Computed values

compound & case & theory & remark & result \\
\hline
free-standing (111) slab of monoclinic (P21/c) Hf0.5Zr0.5O2 with 3 cation layers & Hf and Zr in alternate planes, with 4 H2O taken up on each face per 49 Å² cell & one-shot HSE06 on r²SCAN+rVV10 orbitals and geometries & this method missed its lab check; sensitive to the arrangement of H; the k-mesh can miss a band edge & ionisation energy (from the bulk band edge, face with the higher vacuum level) 7.12 eV; ionisation energy (from the bulk band edge, face with the lower vacuum level) 7.01 eV \\
isolated slab with 8 metal-atom layers built from bulk ferroelectric Pca21 HfO2 in the (011) orientation & polar axis c, with 1 × (O replaced by NH) on each face per 37 Å² cell & HSE06 on r²SCAN+rVV10 geometries & this method missed its lab check; it may have no barrier to the lower form; sensitive to the arrangement of H; only metastable; the k-mesh can miss a band edge & ionisation energy (from the bulk band edge, polarization's positive face) 6.19 eV; ionisation energy (from the bulk band edge, polarization's negative face) 7.56 eV \\
a free-standing (011) film of 8 cation layers cut from polar orthorhombic (Pca21) ZrO2 & polar axis c, at -3% biaxial strain, with 1 × (OH⁻ added on the positive face and H⁺ added on the negative face) per 36 Å² cell & HSE06 on r²SCAN+rVV10 geometries & not checked against measurements; it may have no barrier to the lower form; sensitive to the arrangement of H; only metastable; the k-mesh can miss a band edge & ionisation energy (polarization's positive face) 7.51 eV; ionisation energy (polarization's negative face) 6.27 eV; electron affinity (polarization's positive face) 2.92 eV; electron affinity (polarization's negative face) 1.67 eV; computed band gap (counting any surface states) 4.59 eV \\
unsupported (0001) slab of corundum-type α-Al2O3 (space group R-3c) containing 7 cation layers & indexed on a 4.8 × 4.8 × 13.0 Å cell, 2×2 cell, bare, doped with 1 Y for Al per 78 Å² cell, dopants in the outermost cation layer & one-shot HSE06 on r²SCAN+rVV10 orbitals and geometries & not checked against measurements; the k-mesh can miss a band edge & ionisation energy (face near the dopants) 5.97 eV; ionisation energy (far face) 7.34 eV; electron affinity (face near the dopants) 1.10 eV; electron affinity (far face) 2.47 eV; computed band gap (counting any surface states) 4.87 eV \\
free-standing brookite TiO2 nanosheet with (001) faces and 6 cation layers & indexed on a 9.2 × 5.4 × 5.1 Å cell, with 1 × (O replaced by 2 F) on each face per 50 Å² cell & one-shot HSE06 on r²SCAN+rVV10 orbitals and geometries & not checked against measurements; the k-mesh can miss a band edge & ionisation energy (mean of both faces) 8.45 eV \\
free-standing (-111) slab of monoclinic (P21/c) HfO2 with 6 cation layers & bare, doped with 1 Ce for Hf per 44 Å² cell, dopants in the middle layers & r²SCAN+rVV10 & not checked against measurements; the k-mesh can miss a band edge & ionisation energy (face with the higher vacuum level) 6.82 eV; ionisation energy (face with the lower vacuum level) 6.78 eV; electron affinity (face with the higher vacuum level) 5.06 eV; electron affinity (face with the lower vacuum level) 5.03 eV; computed band gap (counting any surface states) 1.75 eV \\
a free-standing (0001) film of 6 cation layers cut from wurtzite (P63mc) AlN & 2×2 cell, with 3 × (Cl⁻ added on the positive face and H⁺ added on the negative face) per 33 Å² cell & r²SCAN+rVV10 & not checked against measurements; sensitive to the arrangement of H; the k-mesh can miss a band edge & ionisation energy (polarization's positive face) 7.98 eV; ionisation energy (polarization's negative face) 3.54 eV; electron affinity (polarization's positive face) 5.22 eV; electron affinity (polarization's negative face) 0.78 eV; computed band gap (counting any surface states) 2.76 eV \\
a free-standing (100) film of 2 cation layers cut from body-centred tetragonal (P42/mnm) GaN & indexed on a 5.5 × 5.5 × 3.2 Å cell, bare & HSE06 on r²SCAN+rVV10 geometries & not checked against measurements; the k-mesh can miss a band edge & ionisation energy (mean of both faces) 6.18 eV; electron affinity (mean of both faces) 2.70 eV; computed band gap (counting any surface states) 3.48 eV \\
unsupported slab model of β-Ga2O3(001) built from 6 cation layers of the C2/m crystal & indexed on a 12.2 × 3.0 × 5.8 Å cell, 2×1 cell, with 4 HF taken up on each face per 37 Å² cell & one-shot HSE06 on r²SCAN+rVV10 orbitals and geometries & this method missed its lab check; some molecules are loosely bound and turn easily; sensitive to the arrangement of H; the k-mesh can miss a band edge & ionisation energy (from the bulk band edge, mean of both faces) 10.32 eV \\
Pbcn GeO2 (100) slab model (α-PbO2 prototype, 8 cation layers, no substrate) & indexed on a 4.3 × 5.3 × 4.8 Å cell, bare & r²SCAN+rVV10 & the same calculation in HSE06 missed its lab check; the k-mesh can miss a band edge & ionisation energy (from the bulk band edge, mean of both faces) 9.25 eV \\
unsupported w-ZnO(10-10) film (P6_3mc, 6 cation layers) & 2×1 cell, with 2 H2O taken up on each face per 34 Å² cell & r²SCAN+rVV10 & the same calculation in HSE06 missed its lab check; sensitive to the arrangement of H; the k-mesh can miss a band edge & ionisation energy (from the bulk band edge, mean of both faces) 5.77 eV \\